harmonic transition-state theory on rev-vdW-DF2 predicts that the reaction PhEt* + O* → cyclo[C(CHCH3)CHCHCHCHCH]* + OH* on Ru(10-11) (PhEt: ethylbenzene) (remark: this method missed its lab check on barriers) has a log10 of the forward rate constant in s⁻¹ (200 °C, per site at unit coverages) of 0.7, a log10 of the forward rate constant in s⁻¹ (300 °C, per site at unit coverages) of 2.9, a log10 of the forward rate constant in s⁻¹ (400 °C, per site at unit coverages) of 4.5 and a log10 of the backward rate constant in s⁻¹ (300 °C, per site at unit coverages) of 2.5.
harmonic transition-state theory on r²SCAN+rVV10//rev-vdW-DF2 gives the elementary step CH₂CCH* + * → CHCCH* + H* on Mo(110) (remark: the same calculation in rev-vdW-DF2 missed its lab check on barriers) a log10 of the forward rate constant in s⁻¹ (200 °C) of 7.4, a log10 of the forward rate constant in s⁻¹ (300 °C) of 8.4, a log10 of the forward rate constant in s⁻¹ (400 °C) of 9.1 and a log10 of the backward rate constant in s⁻¹ (300 °C, per site at unit coverages) of 3.7.
harmonic transition-state theory on optB88-vdW//rev-vdW-DF2 gives the reaction Rh(cod)(Cp)* → Rh(cyclo[CCHCHCHCH])(cod)* + H* on Rh(111) precovered with 5.1 H per nm² (1.57 nm² cell, cod: 1,5-cyclooctadiene) (remark: the same calculation in rev-vdW-DF2 missed its lab check on clean surfaces' barriers; the barrier may be too high, as the path starts above the reactants' lowest state; may be too fast, as any rise to the separated fragments isn't counted) a log10 of the forward rate constant in s⁻¹ (200 °C) of 10.7, a log10 of the forward rate constant in s⁻¹ (300 °C) of 11.1 and a log10 of the forward rate constant in s⁻¹ (400 °C) of 11.4.